First-principles data

| Formula | Case | Theory | Remark | per-cell infrared absorption intensity summed over x and y in the surface plane [km/mol] |
|---|---|---|---|---|
| α-cristobalite SiO2(101) surface with 4.9 single silanol groups per nm² | band of the O-C stretch of CH3 bonded to O (mixed with the Hf-O stretch of O bonded to C and Hf; the higher in wavenumber of 2 such; one mode per cell) at the reacting site after the step O-Hf(OMe)3* + H2O → O-Hf(OH)(OMe)2* + MeOH (earlier: Hf(OMe)4 monomer binds at O-H and loses OMe as MeOH), A_cell = 1.6 nm² | PBEsol | not checked against measurements; the product may have lower forms; rough, from few k-points | 160 |